Relaxed structures from a DFT study of HCl adsorbed on Si-terminated IrSi(011) (axes b < a < c) precovered with 10.2 P per nm²

They can include metastable forms and reference structures, such as a clean host or a free molecule. Learned potentials proposed many of the starting structures, and made any amorphous part.

A slab (ClHIr48P16Si48), relaxed in rev-vdW-DF2 with the first 48 atoms held:
114
Lattice="13.176 0 0 -5.5698 11.9409 0 0 0 27.5" pbc="T T F"
Si 6.923 2.416 6
Si -0.296 2.818 6
Si 2.237 5.401 6
Si 8.194 5.803 6
Si -2.449 8.386 6
Si 3.507 8.788 6
Si 6.04 11.371 6
Si -1.179 11.774 6
Ir 0.398 0.6 6.788
Ir 4.62 2.107 6.788
Ir 8.888 3.585 6.788
Ir -0.066 5.092 6.788
Ir 4.201 6.571 6.788
Ir 8.423 8.078 6.788
Ir -0.485 9.556 6.788
Ir 3.737 11.063 6.788
Ir 6.696 0.194 7.05
Ir 10.963 1.672 7.05
Ir 2.009 3.179 7.05
Ir 6.277 4.657 7.05
Ir -2.677 6.164 7.05
Ir 1.59 7.643 7.05
Ir 5.812 9.15 7.05
Ir -3.096 10.628 7.05
Si 2.703 0.961 7.837
Si 8.66 1.364 7.837
Si 11.193 3.947 7.837
Si 3.973 4.349 7.837
Si 6.506 6.932 7.837
Si -0.713 7.334 7.837
Si 1.82 9.917 7.837
Si 7.777 10.319 7.837
Si 12.434 0.724 8.916
Si 5.215 1.126 8.916
Si 7.747 3.709 8.916
Si 0.528 4.111 8.916
Si 3.061 6.694 8.916
Si 9.018 7.096 8.916
Si -1.625 9.68 8.916
Si 4.331 10.082 8.916
Ir 10.131 0.415 9.704
Ir 1.222 1.894 9.704
Ir 5.444 3.401 9.704
Ir 9.712 4.879 9.704
Ir 0.758 6.386 9.704
Ir 5.025 7.864 9.704
Ir -3.929 9.371 9.704
Ir 0.339 10.849 9.704
Ir 3.33 0.016 10.03
Ir 7.539 1.533 10.031
Ir -1.355 3.002 10.033
Ir 2.852 4.517 10.029
Ir 7.133 5.987 10.029
Ir -1.834 7.504 10.031
Ir 2.448 8.973 10.029
Ir 6.654 10.487 10.028
Si 3.496 2.315 10.738
Si 9.553 2.655 10.734
Si -1.191 5.302 10.735
Si 4.866 5.638 10.736
Si 7.299 8.286 10.736
Si 0.18 8.627 10.732
Si 2.612 11.273 10.732
Si -4.508 11.608 10.736
Si 0.148 2.033 11.838
Si 6.023 2.485 11.838
Si 8.636 5.018 11.837
Si 1.34 5.469 11.835
Si 3.953 8.001 11.836
Si -3.35 8.458 11.838
Si -0.738 10.989 11.837
Si 5.143 11.44 11.835
Ir 6.733 0.292 12.74
Ir 11.035 1.748 12.739
Ir 2.051 3.28 12.74
Ir 6.35 4.735 12.738
Ir -2.64 6.262 12.737
Ir 1.663 7.719 12.73
Ir 5.853 9.248 12.739
Ir -3.022 10.706 12.745
Ir 4.048 1.225 12.829
Ir 8.326 2.689 12.82
Ir -0.64 4.207 12.822
Ir 3.645 5.676 12.826
Ir 7.849 7.194 12.825
Ir -1.048 8.66 12.818
Ir 3.163 10.175 12.815
Ir 7.448 11.646 12.826
Si 9.09 0.518 13.667
Si 1.756 1.001 13.666
Si 4.415 3.506 13.678
Si 10.244 3.984 13.669
Si -0.279 6.494 13.667
Si 5.559 6.972 13.674
Si 8.217 9.475 13.677
Si 0.873 9.952 13.664
P 5.446 0.734 14.638
P 11.968 0.757 14.631
P 0.763 3.748 14.631
P 7.301 3.755 14.63
P 2.612 6.747 14.629
P 9.25 6.71 14.632
P -2.065 9.724 14.635
P 4.557 9.695 14.629
P 0.656 1.706 15.634
P 5.498 2.824 15.67
P 9.172 4.671 15.661
P 0.796 5.827 15.663
P 4.48 7.662 15.663
P -3.878 8.788 15.668
P -0.184 10.625 15.655
P 4.584 11.773 15.663
H 2.068 0.834 17.264
Cl 3.105 0.218 17.79

A slab (ClHIr48P16Si48), relaxed in rev-vdW-DF2 with the first 48 atoms held:
114
Lattice="13.176 0 0 -5.5698 11.9409 0 0 0 27.5" pbc="T T F"
Si 6.923 2.416 6
Si -0.296 2.818 6
Si 2.237 5.401 6
Si 8.194 5.803 6
Si -2.449 8.386 6
Si 3.507 8.788 6
Si 6.04 11.371 6
Si -1.179 11.774 6
Ir 0.398 0.6 6.788
Ir 4.62 2.107 6.788
Ir 8.888 3.585 6.788
Ir -0.066 5.092 6.788
Ir 4.201 6.571 6.788
Ir 8.423 8.078 6.788
Ir -0.485 9.556 6.788
Ir 3.737 11.063 6.788
Ir 6.696 0.194 7.05
Ir 10.963 1.672 7.05
Ir 2.009 3.179 7.05
Ir 6.277 4.657 7.05
Ir -2.677 6.164 7.05
Ir 1.59 7.643 7.05
Ir 5.812 9.15 7.05
Ir -3.096 10.628 7.05
Si 2.703 0.961 7.837
Si 8.66 1.364 7.837
Si 11.193 3.947 7.837
Si 3.973 4.349 7.837
Si 6.506 6.932 7.837
Si -0.713 7.334 7.837
Si 1.82 9.917 7.837
Si 7.777 10.319 7.837
Si 12.434 0.724 8.916
Si 5.215 1.126 8.916
Si 7.747 3.709 8.916
Si 0.528 4.111 8.916
Si 3.061 6.694 8.916
Si 9.018 7.096 8.916
Si -1.625 9.68 8.916
Si 4.331 10.082 8.916
Ir 10.131 0.415 9.704
Ir 1.222 1.894 9.704
Ir 5.444 3.401 9.704
Ir 9.712 4.879 9.704
Ir 0.758 6.386 9.704
Ir 5.025 7.864 9.704
Ir -3.929 9.371 9.704
Ir 0.339 10.849 9.704
Ir 3.331 0.018 10.032
Ir 7.539 1.533 10.029
Ir -1.356 3.002 10.029
Ir 2.853 4.519 10.033
Ir 7.135 5.988 10.032
Ir -1.834 7.503 10.031
Ir 2.446 8.972 10.03
Ir 6.655 10.49 10.029
Si 3.496 2.317 10.734
Si 9.552 2.655 10.736
Si -1.192 5.3 10.737
Si 4.867 5.64 10.735
Si 7.301 8.288 10.732
Si 0.179 8.625 10.738
Si 2.612 11.271 10.736
Si -4.506 11.61 10.732
Si 0.146 2.034 11.836
Si 6.026 2.485 11.837
Si 8.64 5.017 11.838
Si 1.338 5.472 11.839
Si 3.949 8.004 11.836
Si -3.347 8.455 11.838
Si -0.735 10.987 11.838
Si 5.138 11.443 11.837
Ir 6.737 0.294 12.739
Ir 11.036 1.752 12.74
Ir 2.049 3.277 12.74
Ir 6.349 4.734 12.738
Ir -2.636 6.266 12.747
Ir 1.664 7.725 12.741
Ir 5.852 9.248 12.73
Ir -3.024 10.705 12.74
Ir 4.047 1.219 12.819
Ir 8.33 2.693 12.825
Ir -0.64 4.21 12.826
Ir 3.641 5.677 12.821
Ir 7.851 7.188 12.818
Ir -1.043 8.665 12.829
Ir 3.164 10.18 12.826
Ir 7.441 11.646 12.814
Si 9.097 0.523 13.674
Si 1.757 0.994 13.667
Si 4.409 3.505 13.669
Si 10.242 3.989 13.677
Si -0.276 6.493 13.666
Si 5.563 6.971 13.666
Si 8.208 9.477 13.664
Si 0.871 9.961 13.679
P 5.446 0.742 14.631
P 11.989 0.767 14.629
P 0.756 3.703 14.631
P 7.299 3.758 14.633
P 9.244 6.718 14.636
P 2.633 6.755 14.631
P -2.079 9.725 14.639
P 4.57 9.697 14.629
P 0.828 5.794 15.634
P 0.685 1.667 15.663
P 5.483 2.825 15.661
P 9.162 4.679 15.668
P 4.504 7.663 15.663
P -3.911 8.804 15.655
P -0.206 10.655 15.671
P 4.61 11.777 15.663
H -0.564 6.703 17.263
Cl -1.564 7.377 17.792

A slab (ClHIr48P16Si48), relaxed in rev-vdW-DF2 with the first 48 atoms held:
114
Lattice="13.176 0 0 -5.5698 11.9409 0 0 0 27.5" pbc="T T F"
Si 6.923 2.416 6
Si -0.296 2.818 6
Si 2.237 5.401 6
Si 8.194 5.803 6
Si -2.449 8.386 6
Si 3.507 8.788 6
Si 6.04 11.371 6
Si -1.179 11.774 6
Ir 0.398 0.6 6.788
Ir 4.62 2.107 6.788
Ir 8.888 3.585 6.788
Ir -0.066 5.092 6.788
Ir 4.201 6.571 6.788
Ir 8.423 8.078 6.788
Ir -0.485 9.556 6.788
Ir 3.737 11.063 6.788
Ir 6.696 0.194 7.05
Ir 10.963 1.672 7.05
Ir 2.009 3.179 7.05
Ir 6.277 4.657 7.05
Ir -2.677 6.164 7.05
Ir 1.59 7.643 7.05
Ir 5.812 9.15 7.05
Ir -3.096 10.628 7.05
Si 2.703 0.961 7.837
Si 8.66 1.364 7.837
Si 11.193 3.947 7.837
Si 3.973 4.349 7.837
Si 6.506 6.932 7.837
Si -0.713 7.334 7.837
Si 1.82 9.917 7.837
Si 7.777 10.319 7.837
Si 12.434 0.724 8.916
Si 5.215 1.126 8.916
Si 7.747 3.709 8.916
Si 0.528 4.111 8.916
Si 3.061 6.694 8.916
Si 9.018 7.096 8.916
Si -1.625 9.68 8.916
Si 4.331 10.082 8.916
Ir 10.131 0.415 9.704
Ir 1.222 1.894 9.704
Ir 5.444 3.401 9.704
Ir 9.712 4.879 9.704
Ir 0.758 6.386 9.704
Ir 5.025 7.864 9.704
Ir -3.929 9.371 9.704
Ir 0.339 10.849 9.704
Ir 3.331 0.017 10.03
Ir 7.539 1.532 10.03
Ir -1.357 3.002 10.031
Ir 2.852 4.518 10.032
Ir 7.134 5.988 10.03
Ir -1.834 7.502 10.03
Ir 2.447 8.973 10.028
Ir 6.655 10.49 10.03
Si 3.496 2.316 10.733
Si 9.552 2.654 10.738
Si -1.191 5.3 10.738
Si 4.866 5.641 10.733
Si 7.299 8.287 10.732
Si 0.179 8.624 10.735
Si 2.613 11.271 10.736
Si -4.507 11.611 10.733
Si 0.145 2.035 11.837
Si 6.027 2.484 11.836
Si 8.64 5.016 11.838
Si 1.336 5.47 11.838
Si 3.949 8.004 11.836
Si -3.348 8.453 11.836
Si -0.733 10.987 11.837
Si 5.14 11.444 11.838
Ir 6.738 0.293 12.739
Ir 11.036 1.752 12.745
Ir 2.049 3.276 12.741
Ir 6.347 4.735 12.732
Ir -2.638 6.263 12.743
Ir 1.662 7.722 12.737
Ir 5.851 9.249 12.735
Ir -3.023 10.704 12.734
Ir 4.05 1.22 12.818
Ir 8.33 2.694 12.828
Ir -0.64 4.21 12.829
Ir 3.639 5.676 12.819
Ir 7.848 7.191 12.817
Ir -1.044 8.662 12.824
Ir 3.163 10.18 12.825
Ir 7.445 11.647 12.822
Si 9.097 0.522 13.677
Si 1.764 0.993 13.659
Si 4.409 3.506 13.668
Si 10.244 3.988 13.684
Si -0.275 6.493 13.677
Si 5.558 6.97 13.667
Si 8.211 9.476 13.667
Si 0.872 9.957 13.673
P 5.447 0.743 14.632
P 11.984 0.765 14.632
P 0.762 3.731 14.633
P 7.295 3.762 14.631
P 2.615 6.743 14.63
P 9.243 6.715 14.63
P -2.075 9.726 14.631
P 4.564 9.696 14.631
P 0.689 1.681 15.645
P 5.483 2.829 15.661
P 9.154 4.685 15.67
P 0.81 5.817 15.67
P 4.487 7.656 15.66
P -3.892 8.796 15.66
P -0.205 10.647 15.663
P 4.604 11.771 15.67
H -0.5 2.491 17.628
Cl 11.621 3.205 17.919

A slab (ClHIr48P16Si48), relaxed in rev-vdW-DF2 with the first 48 atoms held:
114
Lattice="13.176 0 0 -5.5698 11.9409 0 0 0 27.5" pbc="T T F"
Si 6.923 2.416 6
Si -0.296 2.818 6
Si 2.237 5.401 6
Si 8.194 5.803 6
Si -2.449 8.386 6
Si 3.507 8.788 6
Si 6.04 11.371 6
Si -1.179 11.774 6
Ir 0.398 0.6 6.788
Ir 4.62 2.107 6.788
Ir 8.888 3.585 6.788
Ir -0.066 5.092 6.788
Ir 4.201 6.571 6.788
Ir 8.423 8.078 6.788
Ir -0.485 9.556 6.788
Ir 3.737 11.063 6.788
Ir 6.696 0.194 7.05
Ir 10.963 1.672 7.05
Ir 2.009 3.179 7.05
Ir 6.277 4.657 7.05
Ir -2.677 6.164 7.05
Ir 1.59 7.643 7.05
Ir 5.812 9.15 7.05
Ir -3.096 10.628 7.05
Si 2.703 0.961 7.837
Si 8.66 1.364 7.837
Si 11.193 3.947 7.837
Si 3.973 4.349 7.837
Si 6.506 6.932 7.837
Si -0.713 7.334 7.837
Si 1.82 9.917 7.837
Si 7.777 10.319 7.837
Si 12.434 0.724 8.916
Si 5.215 1.126 8.916
Si 7.747 3.709 8.916
Si 0.528 4.111 8.916
Si 3.061 6.694 8.916
Si 9.018 7.096 8.916
Si -1.625 9.68 8.916
Si 4.331 10.082 8.916
Ir 10.131 0.415 9.704
Ir 1.222 1.894 9.704
Ir 5.444 3.401 9.704
Ir 9.712 4.879 9.704
Ir 0.758 6.386 9.704
Ir 5.025 7.864 9.704
Ir -3.929 9.371 9.704
Ir 0.339 10.849 9.704
Ir 3.331 0.018 10.033
Ir 7.538 1.532 10.03
Ir -1.356 3.002 10.029
Ir 2.852 4.519 10.031
Ir 7.135 5.988 10.029
Ir -1.835 7.503 10.029
Ir 2.447 8.972 10.031
Ir 6.655 10.49 10.032
Si 3.495 2.317 10.735
Si 9.552 2.654 10.736
Si -1.191 5.301 10.736
Si 4.866 5.642 10.732
Si 7.299 8.287 10.732
Si 0.179 8.623 10.737
Si 2.613 11.271 10.738
Si -4.506 11.611 10.734
Si 0.147 2.034 11.837
Si 6.026 2.484 11.836
Si 8.64 5.016 11.837
Si 1.337 5.473 11.838
Si 3.949 8.004 11.838
Si -3.347 8.456 11.836
Si -0.734 10.989 11.839
Si 5.14 11.442 11.838
Ir 6.739 0.295 12.741
Ir 11.036 1.752 12.739
Ir 2.048 3.277 12.738
Ir 6.349 4.735 12.731
Ir -2.635 6.264 12.739
Ir 1.664 7.723 12.747
Ir 5.851 9.248 12.74
Ir -3.024 10.705 12.74
Ir 4.047 1.222 12.822
Ir 8.33 2.692 12.826
Ir -0.639 4.209 12.825
Ir 3.638 5.676 12.818
Ir 7.851 7.189 12.814
Ir -1.042 8.662 12.826
Ir 3.166 10.181 12.829
Ir 7.443 11.646 12.82
Si 9.101 0.522 13.678
Si 1.755 1 13.669
Si 4.407 3.51 13.667
Si 10.246 3.987 13.674
Si -0.273 6.491 13.677
Si 5.561 6.967 13.664
Si 8.207 9.475 13.667
Si 0.873 9.958 13.666
P 5.451 0.764 14.631
P 11.988 0.771 14.631
P 0.762 3.726 14.633
P 7.298 3.763 14.629
P 2.622 6.74 14.636
P 9.245 6.711 14.629
P -2.091 9.714 14.631
P 4.564 9.691 14.638
P -0.226 10.662 15.635
P 0.684 1.687 15.661
P 5.483 2.843 15.663
P 9.167 4.678 15.663
P 0.808 5.803 15.668
P 4.504 7.641 15.655
P -3.906 8.788 15.663
P 4.615 11.78 15.671
H 1.193 9.799 17.264
Cl 2.232 9.187 17.792
